[PBE0-D3(BJ)//ωB97X-D3(BJ)] gas-phase ion-pair formation e⁻ + CrCpF → CrCp⁺ + F⁻ + e⁻ (remark: not checked against measurements): thermochemical threshold at 0 K = 8.60 eV